First-principles data

Crystal & Symmetry & Theory & Result \\
\hline
cesium sodium gold fluoride Cs2NaAuF6 & P4/mmm & r2SCAN+rVV10 & magnetic moment 0.0 μB/atom \\
scandium chromium fluoride ScCrF6 & P2_1/c & r2SCAN+U & density 3.18 g/cm³; energy above competing phases -2 meV/atom \\
Na2Li5O2Cl3 & I4/mmm & r2SCAN & magnetic moment 0.0 μB/atom \\
sodium manganese hydride NaMnH3 & R-3m & r2SCAN+rVV10 & formation energy -0.2 eV/atom \\
ruthenium vanadium oxide RuVO4 & Cc & r2SCAN & density 5.82 g/cm³; energy above competing phases 8 meV/atom; cohesive energy 5.63 eV/atom; states at Fermi level 0.14 per eV per atom \\
Mg3GaBN4 & P2/m & PBE & magnetic moment 0.0 μB/atom \\
NaFe2AsN & Cmcm & r2SCAN & magnetic moment 0.0 μB/atom \\
YCr3B4S12 & R32 & PBE & largest atomic moment 2.52 μB; magnetisation 0.00 T; lead of parallel spins over the best other order -10 meV per magnetic atom \\
NH4FeS2 & C2/m & r2SCAN+rVV10 & largest atomic moment 3.22 μB; magnetisation 0.00 T; lead of parallel spins over the best other order -562 meV per magnetic atom \\
CeNBr3 & F222 & HSE06 & computed least direct gap 4.61 eV \\
copper cadmium oxide CuCdO2 & Pmma & r2SCAN & formation energy -1.0 eV/atom \\
chrisstanleyite Ag2Pd3Se4 & - & r2SCAN+rVV10 & volume 19 Å³/atom \\